DFT results

Formula & System & Functional & Remark & Result \\
\hline
(100)-oriented t-ZrO$_{2}$ (P42/nmc) between two molybdenum (110) electrodes shorted together & 8 cation planes thick, clamped to the polar phase's lattice, pseudocubic indices, fourfold axis in the plane along the polar phase's long axis, bcc Mo strained to fit the film, abrupt single-domain model & TASK on r2SCAN+rVV10 geometries & not checked against measurements & OOP electric field magnitude in the film 0.0 MV/cm \\
shorted capacitor of polar (Pca21) Hf0.5Zr0.5O2 (001) on W(110) and under Mo(110) & 8 cation planes thick, ordered alloy, bcc W and bcc Mo strained to fit the film, abrupt single-domain model, polarization counted from cubic fluorite, polarized toward the top interface & PBEsol on r2SCAN+rVV10 geometries & not checked against measurements & E$_{⊥}$ in the film (normal to the film plane, negative if opposing P) -0.7 MV/cm \\
ferroelectric o-phase (Pca21) ZrO$_{2}$ (001) layer between two grounded N-terminated VN (111) contacts & d = 8 cation planes, B1-phase VN strained to be commensurate with the film, one domain, abrupt junctions, P referred to the cubic fluorite parent phase & PBEsol on r2SCAN+rVV10 geometries & not checked against measurements; the electrode is strained by up to 5.0%; an electrode reconstructed & E$_{⊥}$ in the film (normal to the film plane, negative if opposing P) 2.6 MV/cm \\
wurtzite-phase AlN(0001) layer between two molybdenum (110) contacts held at the same potential & thickness 8 cation planes, bcc-Mo strained in plane to the ferroelectric, atomically sharp interfaces, monodomain & PBEsol on r2SCAN+rVV10 geometries & not checked against measurements & E$_{⊥}$ in the film (normal to the film plane, negative if opposing P) 3.4 MV/cm \\
wurtzite-phase Al$_{0.67}$Sc$_{0.33}$N(0001) layer between two platinum (111) contacts held at the same potential & 8 cation planes thick, ordered alloy with zigzag chains of the rarer cation, fcc Pt strained to fit the film, abrupt single-domain model, with 2/3 N added for each outermost cation at its top interface, polarized away from the top interface & LDA on r2SCAN+rVV10 geometries & not checked against measurements; an electrode reconstructed & E$_{⊥}$ in the film (normal to the film plane, negative if opposing P) -1.1 MV/cm \\
wurtzite-phase AlN(0001) layer between two tungsten (111) contacts held at the same potential & thickness 8 cation planes, bcc-W strained in plane to the ferroelectric, atomically sharp interfaces, monodomain & r2SCAN+rVV10 & not checked against measurements & E$_{⊥}$ in the film (normal to the film plane, negative if opposing P) -1.4 MV/cm \\
RhAl/Hf$_{0.5}$Zr$_{0.5}$O$_{2}$/RhAl capacitor (polar Pca2_1 (001) film, (110) electrodes, short-circuited) & 8 cation planes in the ordered alloy film, lattice mismatch taken up by straining the CsCl-type RhAl, sharp-interface monodomain model, polarization relative to the cubic fluorite parent & TASK on r2SCAN+rVV10 geometries & not checked against measurements & E$_{⊥}$ in the film (normal to the film plane, negative if opposing P) 2.5 MV/cm \\
a shorted capacitor of polar (Pca21) Hf0.5Zr0.5O2 (001) between Ti-ended TiN(111) electrodes & 8 cation planes thick, ordered alloy, rock-salt TiN strained to fit the film, abrupt single-domain model, polarization counted from cubic fluorite, with 1/2 F added for each outermost cation at its top interface, polarized toward the top interface & TASK on r2SCAN+rVV10 geometries & not checked against measurements; sensitive to spin & E$_{⊥}$ in the film (normal to the film plane, negative if opposing P) -1.3 MV/cm \\
SrRuO$_{3}$/t-PbZr$_{0.5}$Ti$_{0.5}$O$_{3}$ (P4mm)/SrRuO$_{3}$ (001) junction with SrO-terminated electrodes at zero bias (short circuit) & 17 cation planes thick, ending in (Zr,Ti)O2, ordered alloy, cubic perovskite SrRuO3 strained to fit the film, abrupt single-domain model & RPBE on r2SCAN+rVV10 geometries & not checked against measurements; sensitive to spin; a band edge is near the Fermi level in r2SCAN+rVV10, so carriers may spill into the film & E$_{⊥}$ in the film (normal to the film plane, negative if opposing P) -5.5 MV/cm \\
metal–ferroelectric–metal stack (P4mm KNbO$_{3}$ (001) film, RhAl (001) electrodes with Rh termination, short-circuited) & 17 cation layers, KO-terminated, CsCl-type RhAl strained to match the film, abrupt interfaces, single domain & PBEsol on r2SCAN+rVV10 geometries & not checked against measurements; the electrode is strained by up to 5.6%; carriers spilled into the film in r2SCAN+rVV10, so barriers and fields reflect a pinned band edge, not the interface & E$_{⊥}$ in the film (normal to the film plane, negative if opposing P) -2.5 MV/cm \\
a shorted capacitor of wurtzite AlN (0001) between Ti(0001) electrodes & 8 cation planes thick, hcp Ti strained to fit the film, single domain & PBEsol in Quantum ESPRESSO on r2SCAN+rVV10 geometries & not checked against measurements; the electrode is strained by up to 5.9%; an interface reacted & E$_{⊥}$ in the film (normal to the film plane, negative if opposing P) 5.6 MV/cm \\
shorted parallel-plate capacitor made of (0001)-oriented WZ Al$_{0.67}$Sc$_{0.33}$N and (111)-oriented, nitrogen-terminated VN electrodes & 8 cation layers thick, ordered alloy with minority cations in zigzag chains, rock-salt VN strained to match the film, abrupt interfaces, single domain & r2SCAN+rVV10 & not checked against measurements; an electrode reconstructed; sensitive to spin & E$_{⊥}$ in the film (normal to the film plane, negative if opposing P) -0.3 MV/cm \\
short-circuited Al(111)/Hf$_{0.5}$Zr$_{0.5}$O$_{2}$(111)/Al(111) capacitor with the film in the ferroelectric Pca2_1 phase & 6-cation-plane slab with ordered cations, fcc Al epitaxially strained to the slab, atomically abrupt contacts, no domain walls, zero of polarization at cubic fluorite & TASK on r2SCAN+rVV10 geometries & not checked against measurements & E$_{⊥}$ in the film (normal to the film plane, negative if opposing P) 0.8 MV/cm \\
wurtzite Ga$_{0.67}$Sc$_{0.33}$N(0001) capacitor with N-terminated WN(0001) electrodes under short-circuit boundary conditions & monodomain layer 8 cation planes thick, lower-fraction cation ordered into zigzag chains, abrupt junctions, WN (NiAs prototype) strained to be commensurate with the layer & RPBE on r2SCAN+rVV10 geometries & not checked against measurements; an electrode reconstructed & E$_{⊥}$ in the film (normal to the film plane, negative if opposing P) -2.5 MV/cm \\
a shorted capacitor of wurtzite AlN (0001) between Nb-ended NbN(111) electrodes & 8 cation planes thick, rock-salt NbN strained to fit the film, abrupt single-domain model & PBEsol in Quantum ESPRESSO on r2SCAN+rVV10 geometries & not checked against measurements; an electrode reconstructed & E$_{⊥}$ in the film (normal to the film plane, negative if opposing P) -2.8 MV/cm \\
ferroelectric o-phase (Pca21) HfO$_{2}$ (001) layer between two grounded Zr-terminated ZrN (111) contacts & d = 8 cation planes, B1-phase ZrN strained to be commensurate with the film, one domain, abrupt junctions, P referred to the cubic fluorite parent phase & RPBE on r2SCAN+rVV10 geometries & not checked against measurements; the electrode is strained by up to 6.9% & E$_{⊥}$ in the film (normal to the film plane, negative if opposing P) -2.7 MV/cm \\